First-principles data

With DFT (LDA), we obtain for neutral V_As (site 8 of 8) in monoclinic ordered Ga0.875Al0.125As (Cm) (48-atom cell, μi = μi(pure element)) (remark: doubtful: it includes the strain energy of another functional's geometry) a defect formation energy of 3.38 eV.